First-principles data

1. (100) orthorhombic ZrSrO3 surface in Pnma, No. 62, 11.6 Å thick layer: r2SCAN meta-GGA theoretical band-gap energy 4.14 eV
2. YOCl in P4/nmm, (101) surface, 6.6 Å film: HSE06@PBE theoretical band-gap energy 5.93 eV
3. HfZrTi2Si8 in Cm: r2SCAN meta-GGA theoretical band-gap energy 0.00 eV
4. 3R-WS2: HSE06@PBE theoretical band-gap energy 1.47 eV; vs observed: optical gap = 2.07 eV (3R)
5. AlLiPI in R3m, No. 160: WC theoretical band-gap energy 0.00 eV
6. (0001) alpha-quartz GeO2 surface, 7.6 Å thick layer: DFT-LDA theoretical band-gap energy 2.71 eV; vs observed: bulk GeO2 (hexagonal, quartz type, P3121): band gap = 6.6 eV
7. TiSi, slab cut parallel to the (100) plane, around 13 angstroms thick, outermost silicon swapped out for carbon: DFT (PBEsol) theoretical band-gap energy 0.00 eV
8. zincblende CdSe: HSEsol theoretical band-gap energy 1.33 eV; vs observed: band gap = 1.7 eV (sphalerite, 300 K, direct)
9. (110) AlN surface in F-43m, No. 216, 9.3 Å thick layer: HSE06@PBE theoretical band-gap energy 3.92 eV; vs observed: bulk AlN (zincblende, F-43m): band gap = 5.34 eV
10. (001) YLaO3 surface in C2/m, No. 12, 5.7 Å thick layer: HSE06 hybrid DFT theoretical band-gap energy 4.53 eV
11. (100) NiRu surface in C2/m, No. 12, 4.2 Å thick layer: DFT-LDA theoretical band-gap energy 0.00 eV
12. SnGeO4 in Pmn21, (100) surface, 9.3 Å film: DFT-LDA theoretical band-gap energy 0.49 eV